DFT results

LiMoOCl2F3 (1 1 1) (C2/m, no. 12) / r2SCAN+rVV10 (remark: perhaps lowered by a distortion) / surface energy: 0.11 J/m2
HfGeSi (Fdd2, no. 43) / r2SCAN+rVV10 / density: 9.29 g/cm³ / energy above competing phases: 112 meV/atom / cohesive energy: 5.66 eV/atom / states at Fermi level: 0.29 per eV per atom